{"compound": "Bi2Sb2S3", "space_group": "R-3m", "method": "vdW-DF3-opt2", "V/N [Å3/atom]": 27}